Calculated properties

Task: estimate the PBEsol result for H transport along the Σ9 (221) symmetric [1-10]-tilt grain boundary in face-centered cubic Cu (remark: the same calculation in r2SCAN missed its lab check).
Answer: solute segregation energy from the preferred site in bulk copper (negative for binding) -0.18 eV

Task: estimate the PBEsol result for lateral B transport along the coincidence interface of the (111) face of Cu with the Si-terminated (111) face of 3C-SiC (matched at 13:9 surface cells, rotated by 13.9°, SiC strained by -1.4% and -1.4%) (remark: the same calculation in r2SCAN missed its lab check; an idealized interface).
Answer: solute segregation energy from the preferred site in bulk copper (negative for binding) -1.01 eV